Calculated properties

1. ordered Ta₀.₆Nb₀.₄C in I4/mmm, no. 139: DFT-r2SCAN mass per unit volume 11.73 g cm⁻³, decomposition energy ΔEd (compound minus competing phases) 16 meV atom⁻¹, crystal binding energy relative to isolated atoms 8.15 eV per atom, DOS(EF) 0.31 per eV per atom
2. lanthanum copper sulfide La₃CuS₅ in Pnma, no. 62: DFT-r2SCAN modulus of rigidity (G) 32 GPa, elastic modulus (E) 84 GPa